Computed values

compound, symmetry, case, theory, result
monoclinic HfO2, P21/c, "C on O's site next to Mg on Hf's site, charge 0, at a 3-fold site of O, C1 symmetry, local vibrational mode: the only one, mainly a stretch of O-C", r2SCAN, share of the mode's kinetic energy (on the defect's C) 0.61; share of the mode's kinetic energy (on an O 1.33 Å from the defect's C) 0.39
α-quartz SiO2, P3221, "B on Si's site next to interstitial Cu, charge 0, C1 symmetry, local vibrational mode: the highest of 4, mostly of atoms other than the defect's B, in a phonon gap", r2SCAN, "share of the mode's kinetic energy (on a nearby Si, the 3rd highest in share of 3 such) 0.03"